First-principles data

1. orthorhombic CdZnHg2STe3 (Amm2, No. 38), -2.4% biaxial strain in the (001) plane: vdW-DF2 (remark: without LO-TO splitting) ω_max(Γ) 201 cm⁻¹